DFT-r2SCAN gives V3Nb3Pt2 in Pmm2 a ΔE_f of -0.41 eV/atom.

SevenNet-0 (machine-learned potential) gives W6AlSi in Pm-3 a lowest zone-center optical phonon frequency (negative if imaginary) of 84.45 cm^-1.

OFR2 predicts that Sn₂InAu₂Sb in P-4m2, #115 has an average DOS within approximately ±0.4 eV of the Fermi level of 0.416 states/eV per atom.

r²SCAN+rVV10+SOC predicts that BaTiF6 in Fm-3m (remark: doubtful) has an electron band mass of 5.44 m_0.